{"compound": "bare hexagonal La2O3(0001) surface", "system": "surface O atom (bonded to 4 La; 1.0 Å below the adsorbate-free surface's top heavy atom) beside reacted acetylacetone (enol) (split into C5H7O2 (on La) and H (on O)), 0.83 nm⁻² coverage", "method": "r2SCAN on r2SCAN+rVV10 geometries", "remark": "other products may be lower", "O Bader charge (ground state) [e]": -1.35}
{"compound": "alpha-aluminum oxide", "system": "Y_Al–Y_Al pair, ground-state structure at each charge state q", "method": "DD-r2SCAN", "remark": "the supercell may bias an open shell's anisotropy; not checked against measurements", "lowest eigenvalue of the elastic dipole tensor in charge state -1, with the Fermi level at the VBM (positive for lattice expansion) [eV]": 31.0, "elastic dipole P_mid (intermediate eigenvalue, positive for outward expansion of the crystal), charge -1, E_F = VBM [eV]": 55.0, "largest principal elastic dipole component, q = -1, Fermi level referenced to and set at the VBM (positive sign for lattice dilation) [eV]": 64.4}
{"compound": "Hf diffusion along the (11-21)[1-100] symmetric tilt grain boundary in hcp Ru", "method": "r2SCAN meta-GGA", "remark": "this method missed its lab check", "Hf_Ru–V_Ru pair migration barrier along [1-100] [eV]": 1.88, "Hf_Ru–V_Ru pair migration barrier along [11-2-6] [eV]": 1.88}
{"compound": "HZO (HfZrO4)", "space_group": "Pc, no. 7", "system": "point defect O_i, spin magnetic moments of 0 and 1 μB in charge states +2 and +1, respectively, metastable in charge state +1", "method": "DD-r2SCAN + one-dimensional multiphonon theory with HSE06 coupling", "remark": "one charge is never the lowest (negative U); the carrier changes its orbital on the way; the host also self-traps holes; such values missed their lab check badly, and real capture can be far faster", "direct non-radiative multiphonon capture cross-section for holes at 300 K, defect initially in charge state +1 [cm²]": 1.9e-18}
{"compound": "reaction Mo((CH3)3CN)2(N(CH3)2)2* → Mo(CH3C(CH2)(CH3)N)((CH3)3CN)(N(CH3)2)2* + H* on Mo(321) precovered with 16.2 B per nm²", "system": "cell cross-section 1.67 nm^2", "method": "harmonic transition-state theory on RPBE//rev-vdW-DF2", "remark": "the barrier may be far too high, as the path may not begin at the reactant's lowest pose; may be too fast, as any rise to the separated fragments isn't counted", "log₁₀ of the surface reaction probability per collision from the gas phase at 300 °C": -16.5}
{"compound": "reaction CoI(CO)3(g) → CoI(CO)2(g) + CO(g)", "method": "CCSD(T)//ωB97X-D3(BJ)", "remark": "not checked against measurements; some of this molecule's thresholds have a large triples correction; a ground state's spin is unsure", "D_0 [eV]": 1.11}
{"compound": "bixbyite yttria", "system": "point defect Sc_Y, charge 0, on the Y site with 6 O at 2.28 Å, atom: Y with 6 O at 2.24 to 2.34 Å, 4.0 Å from the defect", "method": "PBEsol ΔSCF on r2SCAN geometries", "remark": "such values missed their lab check, which had only other elements", "Y 3d binding energy shift with respect to the corresponding site in the pristine bulk [eV]": 0.01, "Y 3d core-level binding energy shift relative to the average over Y sites in the perfect crystal [eV]": -0.01}
{"compound": "β-Si3N4(0001) (NH2: 6.0/nm², NH: 6.0/nm²)", "system": "reaction Al-N-H* + AlMe3 → Al-N-AlMe2* + CH4 (next cycle's ligand exchange; following N-H* + AlMe3 → N-AlMe2* + CH4 and then N-AlMe2* + NH3 → N-AlMe(NH2)* + CH4 and then N-AlMe(NH2)* + NH3 → N-Al(NH2)2* + CH4; the grafted Al is bonded to one N and two NH2 of the surface), slab area 1.50 nm² per cell", "method": "r2SCAN+rVV10", "highest occupied orbital energy E_HOMO of the unreacted slab (vacuum level at zero) [eV]": -4.44, "pre-reaction slab LUMO (vs. vacuum) [eV]": -0.80}